DFT results

With PBEsol, we obtain for a Bi atom occupying a Ge lattice site (site 1 of 2) in Y₈Ge₅Te [No. 82] (1 in 10) an electronic density of states near the Fermi level (within about 0.4 eV) of 0.706 states/eV per atom.
Calculations on a Ge atom occupying a Ga lattice site in GaSiTe₄ [No. 82] (1 in 8) with LDA yield an electronic density of states near the Fermi level (within about 0.4 eV) of 0.605 states/eV per atom.
Calculations on a neutral Ni vacancy defect in NiSe [No. 164] (36-atom cell) with HSE06 yield an electronic density of states near the Fermi level (within about 0.4 eV) of 0.591 states/eV per atom.
With vdW-DF3-opt2, we obtain for an Ag atom occupying a Cr lattice site in C11b Cr₂Al (1 in 18) an electronic density of states near the Fermi level (within about 0.4 eV) of 0.738 states/eV per atom.
With PBEsol, we obtain for neutral Hg on the Ti site in TiHg₂Cd [No. 123] (32-atom cell) an electronic density of states near the Fermi level (within about 0.4 eV) of 0.726 states/eV per atom, a spin polarisation in the vicinity of the Fermi level of -1.94 %, a net spin magnetization integrated over the cell of 3.554 Bohr magnetons and a largest local spin magnetic moment μ_spin of 0.926 Bohr magnetons.
With EV93, we obtain for PtPd₂Ni₅ [No. 25] an electronic density of states near the Fermi level (within about 0.4 eV) of 1.372 states/eV per atom, a spin polarisation in the vicinity of the Fermi level of -64.89 % and a largest local spin magnetic moment μ_spin of 0.821 Bohr magnetons.
With HLE17, we obtain for 1T-WSe2 [P-3m1] an electronic density of states near the Fermi level (within about 0.4 eV) of 0.545 states/eV per atom.
Calculations on a neutral Rh vacancy defect in Zr₃Fe₂Rh [No. 123] (24-atom cell) with PBEsol yield an electronic density of states near the Fermi level (within about 0.4 eV) of 0.729 states/eV per atom, a spin polarisation in the vicinity of the Fermi level of 19.38 %, a net spin magnetization integrated over the cell of 2.598 Bohr magnetons and a largest local spin magnetic moment μ_spin of 0.720 Bohr magnetons.
With OFR2, we obtain for FeCo2Ga [Fm-3m] an electronic density of states near the Fermi level (within about 0.4 eV) of 0.367 states/eV per atom, a spin polarisation in the vicinity of the Fermi level of 22.61 % and a largest local spin magnetic moment μ_spin of 2.778 Bohr magnetons.
Calculations on Sc₃PtZn₃Si₂ [No. 157] with N12 yield an electronic density of states near the Fermi level (within about 0.4 eV) of 0.406 states/eV per atom.
Calculations on a Ge atom occupying a C lattice site (site 3 of 7) in Hf₄Nb₂TiC₇ [No. 44] (1 in 14) with r²SCAN+SOC yield an electronic density of states near the Fermi level (within about 0.4 eV) of 0.252 states/eV per atom.
Calculations on Mg substituting for Zn in Ba4AgZn [P4/mmm] (1 in 4) with vdW-DF2 yield an electronic density of states near the Fermi level (within about 0.4 eV) of 1.108 states/eV per atom.
With rVV10, we obtain for a P atom occupying a S lattice site (site 2 of 8) in TiMo₂VS₈ [No. 156] (1 in 24) an electronic density of states near the Fermi level (within about 0.4 eV) of 0.272 states/eV per atom, a spin polarisation in the vicinity of the Fermi level of -6.99 %, a net spin magnetization integrated over the cell of 3.388 Bohr magnetons and a largest local spin magnetic moment μ_spin of 0.803 Bohr magnetons.
With optB86b-vdW, we obtain for a neutral Au vacancy defect in Sr₂Pt₃AuSi₄ [No. 115] (40-atom cell) an electronic density of states near the Fermi level (within about 0.4 eV) of 0.449 states/eV per atom.
Calculations on Sb substituting for Se (next to 1 Ta and 2 W) in a sheet of TaWS2Se2 (1 in 12) with LDA (VWN) yield an electronic density of states near the Fermi level (within about 0.4 eV) of 0.446 states/eV per atom.
Calculations on a neutral native Sb interstitial in In₃GaSb₄ [No. 5] (24-atom cell) with r²SCAN+SOC (remark: doubtful: a label or description may not fit the structure that was computed) yield an electronic density of states near the Fermi level (within about 0.4 eV) of 0.399 states/eV per atom.
Calculations on a Si atom occupying a P lattice site in SrGe₂P₂ [No. 166] (1 in 14) with rVV10 yield an electronic density of states near the Fermi level (within about 0.4 eV) of 0.123 states/eV per atom.
With HSE06, we obtain for a neutral Ru vacancy in Ca2MgRuO6 [C2/m] (40-atom cell) (remark: doubtful: the average over energy may be far from the value at the Fermi level itself, and can even change the other way) an electronic density of states near the Fermi level (within about 0.4 eV) of 0.084 states/eV per atom.
With optPBE-vdW, we obtain for 1T-VS2 [P-3m1] an electronic density of states near the Fermi level (within about 0.4 eV) of 0.626 states/eV per atom, a spin polarisation in the vicinity of the Fermi level of 11.05 % and a largest local spin magnetic moment μ_spin of 0.592 Bohr magnetons.
With WC, we obtain for Mo2Mn3Co [R-3m] an electronic density of states near the Fermi level (within about 0.4 eV) of 1.191 states/eV per atom.
Calculations on a Ti atom occupying a Cr lattice site (site 2 of 2) in WMo₂CrN₄ [No. 156] (16.7% Ti) with PBEsol yield an electronic density of states near the Fermi level (within about 0.4 eV) of 0.469 states/eV per atom.
With r2SCAN, we obtain for W₂Rh₉Zn [No. 123] an electronic density of states near the Fermi level (within about 0.4 eV) of 0.716 states/eV per atom.
Calculations on a Zr atom occupying a Hf lattice site in Hf₂TiNi [No. 123] (1 in 16) with r²SCAN+rVV10 (remark: doubtful: the cell isn't fully relaxed) yield an electronic density of states near the Fermi level (within about 0.4 eV) of 0.819 states/eV per atom.
Calculations on a Li atom occupying a Ni lattice site (next to 6 Fe, 2 Mn, 3 Ni and 1 Pt) in MnFe₂PtNi₂ [No. 6] (12.5% Li) with PBEsol yield an electronic density of states near the Fermi level (within about 0.4 eV) of 0.950 states/eV per atom, a spin polarisation in the vicinity of the Fermi level of -16.24 %, a net spin magnetization integrated over the cell of 40.19 Bohr magnetons and a largest local spin magnetic moment μ_spin of 3.282 Bohr magnetons.